Q: What does hybrid DFT (HSE06) give for Pt2NiAg (R-3m) (remark: doubtful: it includes the strain energy of another functional's geometry)?
A: The formation energy is -0.24 eV per atom.

Task: estimate the MACE-MPA-0 (machine-learned potential) result for tetragonal Ir<sub>2</sub>PdGa<sub>3</sub> (P4/mmm, #123).
Answer: formation energy -0.45 eV per atom